Calculated properties

crystal	symmetry	case	method	remark	result
Pt<sub>5</sub>Al	P-62m	-	r2SCAN meta-GGA	-	a-axis length 4.801 Å; length of lattice vector c 4.521 Å; density 18.45 g/cc; ⟨d<sub>NN</sub>⟩ 2.769 Å; minimum nearest-neighbour distance 2.769 Å
RhNi4Cu4	I4/mmm	-	HSE06 hybrid DFT	doubtful: it includes the strain energy of another functional's geometry	E<sub>f</sub> 0.1 eV/atom
TiNi<sub>5</sub>	F-43m	-	OFR2	-	atomic volume 11 Å³/atom
CaAu<sub>3</sub>Zn<sub>3</sub>	P6<sub>3</sub>/m	(0001) slab, 10.5 Å thick film	HSE12	-	vacuum work function 3.2 eV
VHfTaC<sub>3</sub>	I4mm	(110) slab, 6.6 Å thick film	HSE03	-	calculated bandgap 0.0 eV
Cs<sub>2</sub>ZnSbH	P2<sub>1</sub>/m	-	PET-OMat-S (machine-learned potential)	-	E<sub>f</sub> -0.3 eV/atom
ScZr<sub>3</sub>Cu<sub>4</sub>	P4/mmm	(110) slab, 9.1 Å thick film	HSE06 hybrid DFT	-	calculated bandgap 0.0 eV
Ti2ZrMoSe8	-	sheet	r2SCAN meta-GGA	-	vacuum work function 5.6 eV
aluminum (Al)	-	(0001) surface slab, ca. 14 Å thick, outermost aluminum exchanged for indium	DFT-LDA	-	vacuum work function 4.0 eV
Co<sub>11</sub>PbSi<sub>4</sub>	Pm-3m	-	r2SCAN meta-GGA	doubtful	atomic volume 11 Å³/atom
Ru<sub>5</sub>PdGa<sub>6</sub>	Immm	-	PET-OMat-S (machine-learned potential)	-	Hill-averaged shear modulus G<sub>H</sub> 78.74 GPa; polycrystalline Young's modulus (Hill) 206.8 GPa; polycrystalline Poisson's ratio ν (Hill average) 0.313; polycrystalline longitudinal sound velocity 5.336 km/s; S-wave velocity of the polycrystalline material 2.784 km/s; Debye temperature derived from elastic moduli 384.5 K
W<sub>3</sub>VS<sub>7</sub>Se	Pm	-	r2SCAN+D3(BJ)	-	DOS near E<sub>F</sub> (about ±0.4 eV) 0.272 states/eV per atom
MgAl2O4	I41/amd	Se substituting for Al, 1 in 8	DFT (PBEsol)	doubtful	calculated widest gap in the density of states around E<sub>F</sub> 1.484 eV
Np<sub>4</sub>As<sub>3</sub>P	Im-3m	-	r2SCAN meta-GGA	-	DOS near E<sub>F</sub> (about ±0.4 eV) 0.938 states/eV per atom; spin polarization near the Fermi level 91.09 %; highest spin magnetic moment among all atomic sites 3.738 μ_B
Mg<sub>2</sub>GeSiO<sub>6</sub>	P2<sub>1</sub>/c	-	PBEsol+D3(BJ)	-	effective mass of electrons 0.46 m₀
La<sub>2</sub>Zr<sub>2</sub>O<sub>5</sub>Te<sub>2</sub>	I4/mmm	(101) slab, 4.1 Å thick film	HSE06 hybrid DFT	-	calculated E<sub>g</sub>^dir 1.439 eV
VTa<sub>2</sub>NbC<sub>4</sub>	I-4m2	neutral missing niobium atom, simulation box of 32 atoms	HSE06 hybrid DFT	-	DOS near E<sub>F</sub> (about ±0.4 eV) 0.267 states/eV per atom
Cu5Sb	C2/m	-	r2SCAN+SOC	doubtful: it includes the strain energy of another functional's geometry	E<sub>f</sub> 0.1 eV/atom
WRh<sub>3</sub>	P6<sub>3</sub>/mmc	(10-11) slab, 12.7 Å thick film	DFT (PBEsol)	-	DOS near E<sub>F</sub> (about ±0.2 eV) 0.933 states/eV per atom
Fe3Al2Ge	P63/mmc	-	DFT-LDA	-	DOS near E<sub>F</sub> (about ±0.4 eV) 0.689 states/eV per atom; spin polarization near the Fermi level -39.27 %; highest spin magnetic moment among all atomic sites 1.484 μ_B
titanium monosilicide (TiSi)	Cmmm	-	r2SCAN+rVV10	-	DOS near E<sub>F</sub> (about ±0.2 eV) 0.519 states/eV per atom; mean carrier speed at the Fermi energy 4.672 10⁵ m/s
TiSnS<sub>4</sub>	Pnc2	substitutional indium on the tin site, 1 in every 4 substituted	PET-MAD-S 1.6 (machine-learned potential)	-	energy of substitution -0.2 eV
BaRu<sub>2</sub>O<sub>6</sub>	Pbam	(010) slab, 10.1 Å thick film	DFT (PBEsol)	-	vacuum work function 5.4 eV
NpCo2	Fd-3m	Au substituting for Co, 1 in 16	DFT-LDA	doubtful: it includes the strain energy of another functional's geometry	energy of substitution 1.1 eV